{"formula": "monoclinic HfO₂", "sg": "No. 14", "case": "(C_O–C_O) defect complex, charge +1, spin 1/2, on the O site with 3 Hf at a mean 2.08 Å and the O site with 3 Hf at a mean 2.08 Å, about C1 symmetry, nucleus: Hf with 6 O at 2.05 to 2.21 Å and 1 C at 2.36 Å, 2.36 Å from the atom with the most spin", "xc": "HSE06", "remark": "hardly checked against measurements for such a metal; the orbital term is left out, and may be large; the isotropic part lacks core polarization", "smallest-magnitude principal value of the ¹⁷⁷Hf hyperfine tensor [MHz]": -6.10, "hafnium-177 hyperfine interaction tensor eigenvalue with the middle absolute value [MHz]": -12.0, "hafnium-177 hyperfine interaction tensor eigenvalue farthest from zero [MHz]": -12.6}